Simulation summary

| compound | symmetry | case | functional | remark | result |
|---|---|---|---|---|---|
| O vacancy in a stack of amorphous SiO2 sandwiched between Mo(110) electrodes, with an excess of 1.8 O per nm² | - | d = 1.6 Å from the electrode's outermost plane, interface 2, 3 Mo + 1 Si coordination, 8.9×10¹³ cm^-2 | hybrid DFT (HSE06) | one site in one model; only metastable here | defect-induced gain in Bader electrons of the electrode 0.46 |
| dimerized Si(100) (2×1) with a single H chemisorbed on every dimer atom | - | recoil ejection of SiH from the surface, kick 25° from the outward normal at a random open azimuth to the group SiH as a whole, which has 3 Si-Si bonds to the surface and whose Si lies 1.39 Å below the highest atom, 1.18 nm² cell at 0 K | DFT (r2SCAN) | this method missed its lab check on differences between elements' cohesive energies | E_removal (neutral SiH to infinite separation, unrelaxed) 7.10 eV |
| reaction Mo((CH3)3CNH)((CH3)3CN)(NH2)* → Mo((CH3)3CNH2)((CH3)3CN)(NH)* on Mo/N-terminated β-Mo2N(001) | - | - | RPBE//rev-vdW-DF2 | this method puts whole depositions too far uphill; the program warned about an electronic state | reaction energy for separately adsorbed reactants and products 0.22 eV |
| single Cu adatom at a close-packed Cu(100) step with Si occupying half of the edge sites in alternation | - | - | transition-state theory on RPBE with r2SCAN+rVV10's prefactor | the same calculation in r2SCAN+rVV10 missed its lab check on barriers; the added element's arrangement is assumed | hopping rate per path for step descent at 25 °C 110000 s⁻¹; hopping rate per path for step descent at 100 °C 3.6e+06 s⁻¹; hopping rate per path for step descent at 250 °C 1.9e+08 s⁻¹; hopping rate per path for step descent at 400 °C 1.8e+09 s⁻¹ |
| interstitial nitrogen impurity at the (011) twin interface in C54 TiSi2 | - | solute density 3.53 per nm², axis labels chosen so that a < b < c | PBEsol + Landauer transport | the same calculation in r2SCAN missed its lab check on pure metals' clean boundaries | additional specific resistance due to the solute 0.78 fΩ m²; resistance-area product 1.56 fΩ m²; electron reflection coefficient R (mean) 48.8 %; area-normalised Landauer conductance, G/A 0.3132 ×10¹⁵ S/m² |
| gas-phase reaction [Cu(NEtMe)]2 → 2 Cu(NEtMe) | - | - | PBE0-D3(BJ) | not checked against measurements | enthalpy of dissociation at 298 K 245.2 kJ mol⁻¹; entropy change of the reaction at 298 K and 1 bar 211 J/(mol K) |
| zinc-blende SiGe | F-43m | P on Si's site next to a vacancy of Si, an ordered alloy, charge 0, spin 1/2, about C1 symmetry, nucleus: Ge with 3 Si at 2.40 to 2.41 Å, with the most spin | hybrid DFT (HSE06) | the ground state is unsure; the isotropic part lacks core polarization | smallest-magnitude principal value of the ⁷³Ge hyperfine tensor -165 MHz; germanium-73 hyperfine tensor eigenvalue with the middle absolute value -166 MHz; ⁷³Ge principal hyperfine coupling constant (largest in magnitude) -224 MHz |
| a free-standing (001) film of 6 cation layers cut from polar orthorhombic (Pca21) HfO2 | - | polar axis c, at -1.5% biaxial strain, bare, faces named by its polarization as cut | HSE06 on r2SCAN+rVV10 geometries | not checked against measurements; the film left that phase as it relaxed, and what it became depends on the search | (E_slab − N·E_bulk)/(2A), with E_bulk at the same strain as the slab 1.337 J m⁻²; excess energy over the strain-free bulk monoclinic polymorph (P21/c) 452.2 meV per cation; difference in vacuum energy level, positively poled face minus negatively poled face 0.00 eV |
| O interstitial in amorphous In-Zn-O (In:Zn = 2:1) | - | at a site where it rests at charge 0 as a peroxide ion, with O bonded to Zn at 2.03 Å, In at 2.18 Å, Zn at 2.44 Å, and O bonded to Zn at 2.09 Å, In at 2.28 Å, In at 2.56 Å, Fermi level at the conduction band minimum, against ½O2 | HISS | a learned potential made the glass; not checked against measurements, and a related check on crystals missed; a single hole may be bound too weakly; one site in one model | formation energy at charge -1 0.35 eV |
| Zr5Sn3N | P63/mcm | r2SCAN-optimized geometry | hybrid DFT (HSE06) | - | v_F (Fermi-surface average) 3.81 ×10⁵ m/s |
| the reaction CoH(PF3)2* → Co(PF3)2* + H* on Si-terminated CoSi2(111) | - | - | harmonic transition-state theory on rev-vdW-DF2 | this method missed its lab check on barriers | 200 °C forward rate constant, log10(k/s⁻¹) 12.1; 300 °C forward rate constant, log10(k/s⁻¹) 12.3; 400 °C forward rate constant, log10(k/s⁻¹) 12.4; 300 °C reverse rate constant per site at unit coverages, log10(k/s⁻¹) 9.9 |
| zinc-blende aluminum monophosphide | - | W interstitial defect | hybrid DFT (HSE06) | - | d_min(W–Al), q = +3 2.63 Å; d_min(W–Al), q = +2 2.53 Å; d_min(W–Al), q = 0 2.50 Å |
| SiO2/Si0.75Ge0.25(001) strained to Si | - | Si dangling bond (backed by two Si and one Ge, a centre of the Pb family) near the interface, 0.9 Å into the Si0.75Ge0.25 from interface 1, total charge 0, reaction: Si-H + HF → Si-F + H2 | HISS | one path at one site in one model; the products have a lower arrangement; not checked against measurements | reverse barrier 2.12 eV; energy change of the reaction (products minus reactants) -0.37 eV |
| ruthenium monoaluminide (RuAl) | Pm-3m | substrate-free layer, 0.63 nm thick, parallel to the (110) plane, 3-atomic-layer slab, ordered H adsorption on the top side at a coverage of 7.9 × 10¹⁴ atoms/cm², conduction along [001] at 300 K | DFT (r2SCAN) | not checked against measurements; magnetic here, unlike the bulk, perhaps spuriously; functionals differ widely on its moments | ballistic conductance per unit width at E − E_F = -0.2 eV 9.01 G₀/nm; ballistic conductance per unit width at E − E_F = -0.1 eV 7.70 G₀/nm; ballistic conductance per unit width at E − E_F = +0.1 eV 7.57 G₀/nm; ballistic conductance per unit width at E − E_F = +0.2 eV 8.28 G₀/nm |
| germanium–krypton neutral-atom pair in isolation | - | lowest electronic state found, relative to the separated-atom limit | scalar-relativistic PBE0 | not checked against measurements | energy relative to the separated atoms at R = 1.2 Å 62.87 eV; energy relative to the separated atoms at R = 1.3 Å 42.76 eV; energy relative to the separated atoms at R = 1.4 Å 29.11 eV; energy relative to the separated atoms at R = 1.5 Å 19.83 eV; energy relative to the separated atoms at R = 1.6 Å 13.51 eV; energy relative to the separated atoms at R = 1.8 Å 6.265 eV |
| non-crystalline In–Ga–Zn oxide with [In]:[Ga]:[Zn] = 3:2:1 | - | Ga atom (bonded to 4 O; 3.97 Å from the defect) at interstitial H (charge +1; as a hydroxyl; nearest metals Ga at 2.4 Å, Zn at 2.5 Å, Ga at 3.1 Å, In at 3.2 Å and Zn at 3.7 Å) | DFT (r2SCAN) | not checked against measurements; a learned potential made the glass; without the cell's charged background, about 0.2 eV higher per unit of positive charge; with the core hole its sign may differ | initial-state Ga 1s binding energy relative to the average for gallium in the defect-free film -0.04 eV; defect-induced initial-state shift in the Ga 1s binding energy of the same atom 0.06 eV |
| ruthenium–osmium neutral-atom pair in isolation | - | lowest electronic state found, relative to the separated-atom limit | scalar-relativistic PBE0 | not checked against measurements | energy relative to the separated atoms at R = 0.9 Å 390.8 eV; energy relative to the separated atoms at R = 1 Å 232.1 eV |
| organosilicate glass (SiCOH) with one methyl group to three Si (modelled as Si30C10O55H30) | - | one Cl2 molecule, at one cell's bottleneck, centred 1.67 Å from the nearest atom of the undisturbed glass, closest contact Cl to H 2.56 Å, at the transition state | r2SCAN+rVV10 | the glass is a bond-switching model; the top is approximate, as no saddle converged | net molecular charge (Bader) -0.01 e; molecular bond length 1.983 Å; Δr_max of the host atoms 0.99 Å; ΔE_strain of the amorphous host 0.16 eV |
| non-crystalline In–Ga–Zn oxide with [In]:[Ga]:[Zn] = 1:2:1 | - | O atom (neighbours Ga at 1.83 Å (which has 4 O), Ga at 1.86 Å (5 O), In at 2.13 Å (5 O)), no defects, quench #3, broadening = 1 eV, energy calibrated to expt. ZnO peak | LAK with a full core hole on r2SCAN geometries | such values missed their lab check; a learned potential made the glass | O K-edge absorption onset at a cross section of 0.25 Mb 532.84 eV; absorption-weighted mean photon energy ⟨E⟩ at the O K edge from 528 to 548 eV 538.74 eV; E_peak (O K-edge XAS, peak 1 of 2) 535.3 eV; absorption peak position E_peak at the O K edge (peak 2 of 2) 538.0 eV |
| HCHO adsorbed at the bare (0001) face of α-Al2O3 | - | coverage 0.73 × 10¹⁴ cm⁻², molecular state | RPBE-D3//r2SCAN+rVV10 | - | adsorption energy, defined as E(adsorbate/surface) − E(surface) − E(free adsorbate) -1.39 eV |
| HCHO* → HCO* + H* on Ir(111) precovered with 3.9 CH/nm² | - | periodic surface cell of 1.03 square nanometres | r2SCAN+rVV10//rev-vdW-DF2 | not checked against measurements | reaction energy for separately adsorbed reactants and products -0.67 eV |
| a-InGaZnO4 obtained at a quenching rate of 270 K ps⁻¹ | - | O atom (neighbours Zn at 1.85 Å (which has 3 O), In at 2.03 Å (4 O), In at 2.22 Å (6 O); 3.19 Å from the defect) at an O vacancy (charge +2; the missing O was bonded to 2 In and 1 Zn; nearest metals Zn at 2.0 Å, In at 2.0 Å, In at 2.6 Å, Ga at 3.1 Å and Ga at 3.2 Å) | DFT (r2SCAN) | such values missed their lab check; a learned potential made the glass | C_Q (e²qQ/h) of ¹⁷O 5.88 MHz; asymmetry parameter η of the electric field gradient tensor 0.47 |
| AlN(0001) with 0.75 ML NH2 + 0.25 ML NH3 on the surface Al atoms | - | reaction N-H* + Hf(NEtMe)4 → N-Hf(NEtMe)3* + HNEtMe (Hf(NEtMe)4 = tetrakis(ethylmethylamido)hafnium), 1.00 nm² slab cell, gas phase at 10 Pa | transition-state theory on HSE06-D3(BJ)//r2SCAN+rVV10 | r2SCAN+rVV10 missed its lab check on sticking probabilities; crowded by its periodic images; the polar slab has an unscreened field | Arrhenius activation energy referenced to the adsorbed state at 250 °C 0.99 eV; log10(k/s⁻¹) from the adsorbed state at 250 °C 1.6; log10(k_rev/s⁻¹) at 250 °C 12.8; log10 of the probability of reaction per gas-surface collision at 250 °C -9.3 |
| polar Pca2₁ ZrO2 containing Y on 6.25% of cation sites together with compensating O-site vacancies on 1.56% of O sites | - | (001)-oriented film, ε = -1% (biaxial), one Zr30Y2O63 special quasirandom structure, monodomain, x1 along the long cell axis, x3 along P referenced to fluorite | DFT (LDA) | not checked against measurements | e33 piezoelectric coefficient -1.39 C/m²; e31 piezoelectric coefficient -0.31 C/m²; e32 piezoelectric coefficient -1.71 C/m²; e15 piezoelectric coefficient 0.02 C/m²; e24 piezoelectric coefficient 0.85 C/m² |